Simulation summary

Within r2SCAN, ReO3-type molybdenum trioxide (space group No. 221) is found to have a density of 4.39 g/cm³, a signed distance to the hull of all other phases (positive above) of 116 meV atom⁻¹ and a cohesive energy per atom of 5.49 eV atom⁻¹. Measurements on MoO3 (Pnma) find a density of 4.696 g/cm³ (299 K). Measurements on MoO3 (orthorhombic, Pnma) find a cohesive energy of 2136 kJ/mol (atomization energy at 0 K). Within r2SCAN, tetragonal BaMo2N4 (space group No. 82) is found to have an average volume per atom of 19.9 Å³ per atom. Within r2SCAN, Nb3CAs2 (space group P63/mmc) is found to have an average volume per atom of 15.4 Å³ per atom. Within r2SCAN, cubic LiBeSb (space group No. 216) is found to have a maximum electron or hole effective mass over all directions of 0.42 m_e. orthorhombic CaAgCd (space group No. 62) (wavelength: 350, thickness: 10) was studied in PBEsol, from the optical spectrum, where its plasma frequency of the conduction electrons equals 4.68 eV. orthorhombic LiGe2P3 (space group No. 44) was studied in HSE06+D3, where its enthalpy of formation equals -0.21 eV atom⁻¹. tetragonal Sr3Rh2Ge2 (space group No. 139) was studied in r2SCAN, where its enthalpy of formation equals -0.64 eV atom⁻¹. tetragonal Cd2SbI (space group No. 92) was studied in r²SCAN+rVV10, averaged at 300 K, where its average hole effective mass equals 0.78 m_e. Within r²SCAN+rVV10, monoclinic Cs2GaIBr6 (space group No. 15) is found to have a bulk modulus of 12 GPa. hexagonal Cs3NaO (space group No. 194) was studied in r2SCAN, where its clamped-ion permittivity ε_∞ computed with the r2SCAN functional equals 8.92. CaHBr (space group P4/nmm) was studied in r²SCAN+rVV10, where its highest zone-centre vibrational wavenumber excluding the longitudinal-optical (LO) shift equals 1042 1/cm, its Raman shift of the most intense peak equals 101 1/cm, its Raman efficiency of the most intense line above 50 cm⁻¹ equals 159.7 10⁻⁹ per cm and steradian, its total Raman scattering efficiency above 50 cm⁻¹ (excluding LO modes) equals 221.4 10⁻⁹ per cm and steradian and its integrated intensity of the dominant Raman line normalised to the sum over all lines above 50 cm⁻¹ (LO lines excluded) equals 72 %. Within G0W0 from r²SCAN, monoclinic CsTaB2O6 (space group No. 8) (start: r²SCAN) is found to have a lowest direct r2SCAN+G0W0 bandgap of 6.10 eV and an E_g,dir − E_g (G0W0 on r2SCAN) of 0.41 eV.